Computed values

| Formula | Space group | Case | Functional | Result |
|---|---|---|---|---|
| TiNbSi2 | Immm | Hf substituting for Nb, 1 in 8 | PBE | lattice parameter a 3.597 Å; cell length b 4.555 Å; cell parameter along the c axis 7.530 Å; mean dopant-site bond length (CN = 12) 2.864 Å; volume change per atom 0.801 % |
| Ba<sub>3</sub>O<sub>7</sub>Ti<sub>2</sub> | Fmm2 | substitutional N on the O site (site 3 of 3), 1 out of 14 | r2SCAN | lattice parameter a 5.681 Å; cell length b 21.44 Å; cell parameter along the c axis 5.697 Å; mean dopant-site bond length (CN = 2) 2.085 Å; volume change per atom 0.637 % |